Formula  Space group  Functional  Result
rhombohedral Ba2GaIr  R3m  r²SCAN+rVV10  resistivity times mean free path along worst axis 53.3 ×10⁻¹⁶ Ω m²; spin polarisation of current 0.0 %
triclinic Hf3O8Zr  P-1  DFT (r2SCAN)  field gradient Vzz (Zr) 5.57 ×10²¹ V/m²; field gradient's asymmetry (Zr) 0.04; quadrupole coupling size (Zr) 23.7 MHz; highest NQR line (Zr) 7.11 MHz
monoclinic Ag4Br3F2  C2/c  DFT (r2SCAN)  calculated band gap 0.0 eV
LiTlHPO3  C2  r²SCAN+rVV10  mean Bader charge (Li) 0.90 e; mean Bader charge (Tl) 0.78 e; mean Bader charge (H) -0.61 e; mean Bader charge (P) 3.66 e; mean Bader charge (O) -1.58 e